{"formula": "triclinic MnCu4C2S2", "sg": "P1", "xc": "r²SCAN+rVV10", "volume [Å3/atom]": 14.1}
{"formula": "orthorhombic AlTa3N6", "sg": "Cmcm", "xc": "r²SCAN", "volume [Å3/atom]": 12.1}
{"formula": "rhombohedral Ru3AlSb4", "sg": "R-3m", "xc": "r²SCAN+rVV10", "volume [Å3/atom]": 19.2}
{"formula": "monoclinic MgTaO", "sg": "Cm", "xc": "r²SCAN", "volume [Å3/atom]": 12.3}
{"formula": "MgGa2C2", "sg": "P3", "xc": "r²SCAN", "volume [Å3/atom]": 14.9}
{"formula": "tetragonal Mn3Pd", "sg": "P-4m2", "xc": "r²SCAN", "volume [Å3/atom]": 14.8}
{"formula": "monoclinic trivanadium heptoxide", "sg": "C2/c", "xc": "r²SCAN", "volume [Å3/atom]": 11.6}
{"formula": "monoclinic Cu2NbO4F", "sg": "P21/c", "xc": "r²SCAN+U+rVV10", "volume [Å3/atom]": 11.7}